* bare W(110) surface, C atom (in CH3; bonded to 3 H, and to 3 W of the surface) of the adsorbed product of the step InMe3 → InMe2* + Me*, coverage 0.88 per nm²: RPBE ΔSCF on r2SCAN+rVV10 geometries (remark: its lab check passed, but had no case like this; the product may have lower forms) core-level C 1s binding energy (from the Fermi level, calibrated to one measured line) 284.51 eV
* bare Ru(0001) surface, C atom (bonded to 2 H, N and C) of intact adsorbed (3-aminopropyl)triethoxysilane, coverage 0.63 per nm²: RPBE ΔSCF on r2SCAN+rVV10 geometries (remark: its lab check passed, but had no case like this) core-level C 1s binding energy (from the Fermi level, calibrated to one measured line) 286.21 eV
* clean InAs(110), C atom (in C2H5Zn; bonded to 2 H, C and Zn) of the adsorbed product of the step ZnEt2 → ZnEt* + Et*, coverage 0.64 per nm²: HSE06 ΔSCF on r2SCAN+rVV10 geometries (remark: its lab check passed, but had no case like this; the product may have lower forms) core-level C 1s binding energy (from the vacuum level of the adsorbate-free surface, calibrated to one measured line) 288.56 eV
* α-cristobalite SiO2(101) with 4.9 single silanols per nm², C atom (in C10H10O3Sc; bonded to H, 2 C and Sc; C-C 1.41 to 1.42 Å, C-Sc 2.45 Å; one of 5 alike) of the adsorbed product of the step O-Sc(C5H5)2* + O3 → O-Sc(C5H5)(C5H5O3)* (earlier: ScCp3 binds at O-H and loses Cp as CpH), coverage 0.61 per nm²: PBEsol ΔSCF on r2SCAN+rVV10 geometries (remark: its lab check passed, but had no case like this; the product may have lower forms) core-level C 1s binding energy (from the vacuum level of the adsorbate-free surface, calibrated to one measured line) 289.83 eV